DFT results

amorphous ternary oxide containing indium and gallium in a mole ratio of 1 to 5, Ga atom (neighbours O at 1.82, 1.83, 1.84 and 1.88 Å; nearest metal Ga at 3.03 Å; 3.05 Å from the defect) at interstitial H (charge 0; as H on metal; nearest metals Ga at 2.1 Å, Ga at 2.1 Å, Ga at 2.6 Å, Ga at 3.0 Å and Ga at 3.1 Å); LAK on r²SCAN geometries (remark: a learned potential made the glass; this form is never the stable one in HSE06); s contribution to the local spin moment in the PAW sphere: -0.001 electrons; p component of the local spin magnetization in the PAW sphere: -0.002 electrons; local d spin magnetization in the PAW sphere: 0.001 electrons
amorphous ternary oxide containing gallium and zinc in a mole ratio of 1 to 2, O atom (neighbours Ga at 1.86 Å (which has 3 O), Zn at 1.98 Å (4 O), Zn at 2.08 Å (4 O), Zn at 2.17 Å (4 O); 3.55 Å from the defect) at an O vacancy holding one H (charge 0; as H on metal; the missing O was bonded to 4 Zn; nearest metals Zn at 1.7 Å, Zn at 2.0 Å, Zn at 2.3 Å, Zn at 2.7 Å and Zn at 3.2 Å); LAK on r²SCAN geometries (remark: a learned potential made the glass; it may ionize in a larger cell; this form is never the stable one in HSE06); s contribution to the local spin moment in the PAW sphere: 0.006 electrons; p component of the local spin magnetization in the PAW sphere: 0.064 electrons
amorphous InGaZnO4, O atom (neighbours Ga at 1.85 Å (which has 4 O), Ga at 1.95 Å (5 O), In at 2.11 Å (4 O); 2.51 Å from the defect) at an O vacancy (charge +1; the missing O was bonded to 3 In and 1 Ga; nearest metals In at 2.1 Å, In at 2.2 Å, In at 2.3 Å, Ga at 2.3 Å and Ga at 3.3 Å); LAK on r²SCAN geometries (remark: a learned potential made the glass; it may ionize in a larger cell; this form is never the stable one in HSE06); s contribution to the local spin moment in the PAW sphere: 0.007 electrons; p component of the local spin magnetization in the PAW sphere: 0.034 electrons
amorphous InGaZnO_x (In/Ga/Zn molar ratio 2/1/2), In atom (neighbours O at 2.17, 2.23, 2.23, 2.26, 2.27, 2.28 and 2.42 Å; nearest metal Ga at 3.07 Å; 4.16 Å from the defect) at an O vacancy (charge +1; the missing O was bonded to 1 In, 1 Ga and 1 Zn; nearest metals Zn at 1.8 Å, In at 1.9 Å, Ga at 2.4 Å, Zn at 3.0 Å and In at 3.3 Å); r2SCAN (remark: a learned potential made the glass; this form is never the stable one in HSE06); s contribution to the local spin moment in the PAW sphere: 0.002 electrons; p component of the local spin magnetization in the PAW sphere: 0.001 electrons; local d spin magnetization in the PAW sphere: 0.000 electrons
amorphous ternary oxide containing gallium and zinc in a mole ratio of 1 to 1, O atom (neighbours Ga at 1.82 Å (which has 4 O), Ga at 1.84 Å (3 O), Zn at 2.03 Å (4 O); 2.61 Å from the defect) at an O vacancy (charge +1; the missing O was bonded to 2 Ga and 1 Zn; nearest metals Zn at 1.5 Å, Ga at 1.8 Å, Ga at 3.0 Å, Ga at 3.1 Å and Ga at 3.3 Å); r2SCAN (remark: a learned potential made the glass; this form is never the stable one in HSE06); s contribution to the local spin moment in the PAW sphere: 0.006 electrons; p component of the local spin magnetization in the PAW sphere: 0.069 electrons
amorphous In-Ga-Zn oxide (In:Ga:Zn = 1:2:1), H atom (neighbours Zn at 1.86 Å (which has 3 O), In at 2.09 Å (5 O); nearest O at 2.67 and 2.71 Å; H at 0.930 Å) at an O vacancy holding two H (charge +1; as H2; the missing O was bonded to 2 In, 1 Ga and 1 Zn; nearest metals Zn at 2.3 Å, In at 2.3 Å, In at 2.5 Å, Ga at 2.5 Å and In at 3.3 Å); r2SCAN (remark: a learned potential made the glass; this form is never the stable one in HSE06); s contribution to the local spin moment in the PAW sphere: 0.055 electrons
amorphous Ga-Zn oxide (Ga:Zn = 1:5), H atom (neighbours Zn at 1.68 Å (which has 3 O), Ga at 1.77 Å (3 O); nearest O at 2.54 and 2.74 Å) at an O vacancy holding one H (charge 0; as H on metal; the missing O was bonded to 1 Ga and 3 Zn; nearest metals Ga at 1.6 Å, Zn at 2.0 Å, Zn at 2.1 Å, Zn at 2.8 Å and Ga at 3.2 Å); LAK on r²SCAN geometries (remark: a learned potential made the glass; this form is never the stable one in HSE06); s contribution to the local spin moment in the PAW sphere: 0.051 electrons
amorphous ternary oxide containing indium and gallium in a mole ratio of 1 to 2, Ga atom (neighbours O at 1.82, 1.82 and 1.86 Å; nearest metal In at 2.82 Å; 1.54 Å from the defect) at an O vacancy (charge +1; the missing O was bonded to 1 In and 2 Ga; nearest metals Ga at 1.5 Å, Ga at 2.1 Å, In at 2.2 Å, Ga at 3.4 Å and Ga at 3.4 Å); HSE06 on r²SCAN geometries (remark: a learned potential made the glass; this form is never the stable one in HSE06); s contribution to the local spin moment in the PAW sphere: 0.044 electrons; p component of the local spin magnetization in the PAW sphere: 0.089 electrons; local d spin magnetization in the PAW sphere: 0.016 electrons
amorphous ternary oxide containing indium and gallium in a mole ratio of 1 to 1, In atom (neighbours O at 2.08, 2.13, 2.13, 2.17 and 2.26 Å; nearest metal Ga at 3.02 Å; 2.52 Å from the defect) at an O vacancy (charge +1; the missing O was bonded to 3 In and 1 Ga; nearest metals In at 2.1 Å, In at 2.2 Å, In at 2.5 Å, Ga at 3.2 Å and Ga at 3.2 Å); LAK on r²SCAN geometries (remark: a learned potential made the glass; this form is never the stable one in HSE06); s contribution to the local spin moment in the PAW sphere: 0.008 electrons; p component of the local spin magnetization in the PAW sphere: 0.003 electrons; local d spin magnetization in the PAW sphere: 0.004 electrons
amorphous-phase In2O3, O atom (neighbours In at 2.05 Å (which has 4 O), In at 2.16 Å (6 O), In at 2.16 Å (5 O); 3.52 Å from the defect) at an O vacancy (charge +1; the missing O was bonded to 4 In; nearest metals In at 1.9 Å, In at 2.2 Å, In at 2.3 Å, In at 2.6 Å and In at 3.6 Å); LAK on r²SCAN geometries (remark: a learned potential made the glass; it may ionize in a larger cell; this form is never the stable one in HSE06); s contribution to the local spin moment in the PAW sphere: 0.002 electrons; p component of the local spin magnetization in the PAW sphere: 0.044 electrons
amorphous ternary oxide containing indium and zinc in a mole ratio of 2 to 1, In atom (neighbours O at 2.04, 2.06, 2.14, 2.15 and 2.41 Å; nearest metal In at 3.07 Å; 5.38 Å from the defect) at an O vacancy (charge +1; the missing O was bonded to 4 In; nearest metals In at 2.0 Å, In at 2.3 Å, In at 2.4 Å, In at 2.8 Å and Zn at 3.7 Å); HSE06 on r²SCAN geometries (remark: a learned potential made the glass; the structure isn't a minimum in HSE06; it may ionize in a larger cell; this form is never the stable one in HSE06); s contribution to the local spin moment in the PAW sphere: 0.003 electrons; p component of the local spin magnetization in the PAW sphere: 0.001 electrons; local d spin magnetization in the PAW sphere: 0.000 electrons
amorphous InGaZnO_x (In/Ga/Zn molar ratio 2/3/1), In atom (neighbours O at 2.11, 2.11, 2.14, 2.17 and 2.19 Å; nearest metal Zn at 2.88 Å; 4.65 Å from the defect) at an O vacancy (charge +1; the missing O was bonded to 2 In and 1 Ga; nearest metals In at 2.3 Å, In at 2.4 Å, Ga at 2.9 Å, In at 3.0 Å and Zn at 3.4 Å); r2SCAN (remark: a learned potential made the glass; it may ionize in a larger cell; this form is never the stable one in HSE06); s contribution to the local spin moment in the PAW sphere: 0.008 electrons; p component of the local spin magnetization in the PAW sphere: 0.000 electrons; local d spin magnetization in the PAW sphere: 0.000 electrons
amorphous InGaZnO_x (In/Ga/Zn molar ratio 2/1/3), O atom (neighbours In at 2.13 Å (which has 5 O), In at 2.16 Å (6 O), In at 2.20 Å (4 O), In at 2.32 Å (5 O); 3.13 Å from the defect) at an O vacancy (charge +1; the missing O was bonded to 3 In and 1 Zn; nearest metals Zn at 1.9 Å, In at 2.1 Å, In at 2.6 Å, In at 2.6 Å and In at 3.2 Å); LAK on r²SCAN geometries (remark: a learned potential made the glass; it may ionize in a larger cell; this form is never the stable one in HSE06); s contribution to the local spin moment in the PAW sphere: 0.006 electrons; p component of the local spin magnetization in the PAW sphere: 0.050 electrons
amorphous InGaZnO_x (In/Ga/Zn molar ratio 1/3/2), Ga atom (neighbours O at 1.84, 1.85, 1.86 and 1.92 Å; nearest metal Zn at 2.82 Å; 4.86 Å from the defect) at an O vacancy holding one H (charge 0; as H on metal; the missing O was bonded to 1 Ga and 3 Zn; nearest metals Zn at 1.4 Å, Ga at 1.8 Å, Ga at 3.2 Å, Zn at 3.4 Å and Ga at 3.6 Å); LAK on r²SCAN geometries (remark: a learned potential made the glass; this form is never the stable one in HSE06); s contribution to the local spin moment in the PAW sphere: 0.004 electrons; p component of the local spin magnetization in the PAW sphere: 0.004 electrons; local d spin magnetization in the PAW sphere: 0.001 electrons
amorphous Ga2O3, H atom (no metal; nearest O at 2.38 and 2.60 Å) with the most spin in its sphere at interstitial H (charge 0; as unbonded H; nearest metals Ga at 2.6 Å, Ga at 2.9 Å, Ga at 2.9 Å, Ga at 2.9 Å and Ga at 3.0 Å); LAK on r²SCAN geometries (remark: a learned potential made the glass; the structure isn't a minimum in HSE06; this form is never the stable one in HSE06); s contribution to the local spin moment in the PAW sphere: 0.363 electrons
amorphous Ga-Zn oxide (Ga:Zn = 2:1), O atom (neighbours Ga at 1.88 Å (which has 4 O), Ga at 1.91 Å (3 O), Ga at 1.94 Å (5 O); 2.55 Å from the defect) at an O vacancy (charge +1; the missing O was bonded to 2 Ga and 1 Zn; nearest metals Ga at 1.5 Å, Zn at 2.3 Å, Ga at 2.4 Å, Ga at 3.0 Å and Ga at 3.1 Å); r2SCAN (remark: a learned potential made the glass; this form is never the stable one in HSE06); s contribution to the local spin moment in the PAW sphere: 0.010 electrons; p component of the local spin magnetization in the PAW sphere: 0.061 electrons
amorphous InGaZnO_x (In/Ga/Zn molar ratio 1/4/1), Ga atom (neighbours O at 1.86, 1.91, 1.92, 1.94 and 1.98 Å; nearest metal Zn at 2.74 Å; 4.76 Å from the defect) at an O vacancy holding one H (charge 0; as H on metal; the missing O was bonded to 1 In and 3 Ga; nearest metals Ga at 1.8 Å, Ga at 2.0 Å, Ga at 2.4 Å, In at 2.5 Å and Ga at 3.3 Å); HSE06 on r²SCAN geometries (remark: a learned potential made the glass; this form is never the stable one in HSE06); s contribution to the local spin moment in the PAW sphere: 0.002 electrons; p component of the local spin magnetization in the PAW sphere: 0.003 electrons; local d spin magnetization in the PAW sphere: 0.001 electrons
amorphous In-Ga-Zn oxide (In:Ga:Zn = 1:1:2), O atom (neighbours Ga at 1.87 Å (which has 4 O), In at 2.06 Å (5 O), In at 2.18 Å (4 O); 2.77 Å from the defect) at an O vacancy (charge +1; the missing O was bonded to 3 In and 1 Zn; nearest metals In at 2.0 Å, Zn at 2.0 Å, In at 2.4 Å, In at 2.8 Å and Zn at 3.7 Å); HSE06 on r²SCAN geometries (remark: a learned potential made the glass; this form is never the stable one in HSE06); s contribution to the local spin moment in the PAW sphere: 0.013 electrons; p component of the local spin magnetization in the PAW sphere: 0.061 electrons
amorphous InGaZnO_x (In/Ga/Zn molar ratio 4/2/3), In atom (neighbours O at 2.11, 2.12, 2.19, 2.21, 2.25 and 2.44 Å; nearest metal Ga at 3.10 Å; 4.38 Å from the defect) at an O vacancy (charge +1; the missing O was bonded to 1 In, 1 Ga and 1 Zn; nearest metals Ga at 1.7 Å, In at 2.3 Å, Zn at 2.4 Å, In at 2.9 Å and Zn at 3.2 Å); r2SCAN (remark: a learned potential made the glass; it may ionize in a larger cell; this form is never the stable one in HSE06); s contribution to the local spin moment in the PAW sphere: 0.002 electrons; p component of the local spin magnetization in the PAW sphere: 0.000 electrons; local d spin magnetization in the PAW sphere: 0.000 electrons
amorphous ternary oxide containing indium and zinc in a mole ratio of 1 to 1, H atom (neighbours Zn at 1.72 Å (which has 4 O), Zn at 1.87 Å (4 O); nearest O at 2.23 and 2.31 Å) with the most spin in its sphere at interstitial H (charge 0; as H on metal; nearest metals Zn at 1.7 Å, Zn at 1.9 Å, Zn at 2.5 Å, Zn at 3.1 Å and Zn at 3.1 Å); HSE06 on r²SCAN geometries (remark: a learned potential made the glass; the structure isn't a minimum in HSE06; this form is never the stable one in HSE06); s contribution to the local spin moment in the PAW sphere: 0.236 electrons
amorphous ternary oxide containing gallium and zinc in a mole ratio of 5 to 1, Ga atom (neighbours O at 1.83, 1.84, 1.86 and 1.88 Å; nearest metal Zn at 2.93 Å; 4.13 Å from the defect) at an O vacancy (charge +1; the missing O was bonded to 2 Ga and 1 Zn; nearest metals Ga at 1.6 Å, Zn at 2.0 Å, Ga at 2.5 Å, Ga at 2.8 Å and Ga at 3.2 Å); r2SCAN (remark: a learned potential made the glass; this form is never the stable one in HSE06); s contribution to the local spin moment in the PAW sphere: 0.003 electrons; p component of the local spin magnetization in the PAW sphere: 0.003 electrons; local d spin magnetization in the PAW sphere: 0.001 electrons
amorphous ternary oxide containing indium and zinc in a mole ratio of 1 to 2, In atom (neighbours O at 2.05, 2.05, 2.14, 2.19 and 2.35 Å; nearest metal Zn at 2.84 Å; 4.97 Å from the defect) at an O vacancy holding one H (charge 0; as H on metal; the missing O was bonded to 1 In and 3 Zn; nearest metals In at 1.9 Å, Zn at 1.9 Å, In at 2.4 Å, In at 2.6 Å and Zn at 3.2 Å); r2SCAN (remark: a learned potential made the glass; it may ionize in a larger cell; this form is never the stable one in HSE06); s contribution to the local spin moment in the PAW sphere: 0.001 electrons; p component of the local spin magnetization in the PAW sphere: 0.001 electrons; local d spin magnetization in the PAW sphere: 0.000 electrons
amorphous In-Zn oxide (In:Zn = 5:1), In atom (neighbours O at 2.14, 2.19, 2.19, 2.19, 2.25 and 2.27 Å; nearest metal In at 3.21 Å; 4.84 Å from the defect) at an O vacancy (charge +1; the missing O was bonded to 4 In; nearest metals In at 1.9 Å, In at 2.1 Å, In at 2.4 Å, In at 2.9 Å and In at 3.7 Å); r2SCAN (remark: a learned potential made the glass; it may ionize in a larger cell; this form is never the stable one in HSE06); s contribution to the local spin moment in the PAW sphere: 0.003 electrons; p component of the local spin magnetization in the PAW sphere: 0.001 electrons; local d spin magnetization in the PAW sphere: 0.000 electrons
amorphous InGaZnO_x (In/Ga/Zn molar ratio 3/1/2), O atom (neighbours Ga at 1.82 Å (which has 4 O), Zn at 2.02 Å (4 O), In at 2.12 Å (5 O); 2.85 Å from the defect) at an O vacancy (charge +1; the missing O was bonded to 1 In, 1 Ga and 2 Zn; nearest metals Zn at 2.1 Å, Zn at 2.1 Å, In at 2.5 Å, Ga at 2.9 Å and Ga at 3.2 Å); HSE06 on r²SCAN geometries (remark: a learned potential made the glass; it may ionize in a larger cell; this form is never the stable one in HSE06); s contribution to the local spin moment in the PAW sphere: 0.005 electrons; p component of the local spin magnetization in the PAW sphere: 0.016 electrons
amorphous InGaZnO_x (In/Ga/Zn molar ratio 3/1/1), O atom (neighbours Zn at 1.94 Å (which has 4 O), Zn at 2.00 Å (4 O), In at 2.11 Å (4 O); 3.22 Å from the defect) at an O vacancy (charge +1; the missing O was bonded to 2 In and 2 Zn; nearest metals Zn at 1.7 Å, In at 2.1 Å, Zn at 2.3 Å, In at 2.4 Å and In at 3.8 Å); r2SCAN (remark: a learned potential made the glass; it may ionize in a larger cell; this form is never the stable one in HSE06); s contribution to the local spin moment in the PAW sphere: 0.008 electrons; p component of the local spin magnetization in the PAW sphere: 0.086 electrons
amorphous InGaZnO_x (In/Ga/Zn molar ratio 1/1/4), In atom (neighbours O at 2.07, 2.12, 2.20, 2.25, 2.39 and 2.57 Å; nearest metal Zn at 3.11 Å; 3.91 Å from the defect) at an O vacancy holding two H (charge +1; as two H on metals; the missing O was bonded to 2 In and 2 Zn; nearest metals Zn at 2.0 Å, In at 2.0 Å, Zn at 2.2 Å, In at 2.9 Å and Ga at 3.0 Å); LAK on r²SCAN geometries (remark: a learned potential made the glass; the structure isn't a minimum in HSE06; this form is never the stable one in HSE06); s contribution to the local spin moment in the PAW sphere: -0.002 electrons; p component of the local spin magnetization in the PAW sphere: -0.001 electrons; local d spin magnetization in the PAW sphere: 0.001 electrons